The (11-20) surface of rhombohedral magnesium silicon nitride (space group R3m) (film thickness 6.2 Å) was studied in PBE, where its electron affinity equals 3.3 eV. Within PBE, the (0 1 0) surface of orthorhombic Mg3O5Zn2 (space group Immm) (film thickness 4.3 Å) is found to have an electron affinity of 2.9 eV. Within PBEsol, the (0 1 0) surface of monoclinic BS3Tl (space group P21/c) (film thickness 17.6 Å) is found to have an electron affinity of 3.0 eV. Within LDA, a 2D sheet of trigonal HSi (space group P-3m1) (2-layer) is found to have an electron affinity of 3.2 eV. Within PBEsol, a (110)-oriented slab of strontium difluoride (t ≈ 8 Å, outermost Sr atoms replaced with Pb) is found to have an electron affinity of 1.8 eV. A 2D sheet of orthorhombic BrIIn2 (space group Amm2) (3-layer) was studied in r2SCAN+rVV10 (remark: doubtful), where its electron affinity equals 3.3 eV. Within PBE, the (0 1 0) surface of monoclinic HfO4Sn (space group P21/m) (film thickness 3.4 Å) is found to have an electron affinity of 5.0 eV. Within PBE+rVV10L, a sheet of BiSb3Se2Te4 is found to have an electron affinity of 4.5 eV.